Simulation summary

At the r²SCAN+rVV10 level, the reaction MoCl5 → MoCl4* + Cl* at a full inhibitor layer of diethyl disulfide (bound by Et2S2 → 2 C2H5S*; 2.8 per nm²) on bare TiN(100) (1.78 nm² cell) (remark: not checked against measurements; the top may be a constrained point on the way into the layer) shows an apparent barrier (transition state vs. separated reactants) of -1.07 eV and a shift of the transition-state energy by the inhibitor, inhibited less uninhibited surface, each at its best site of 4.56 eV.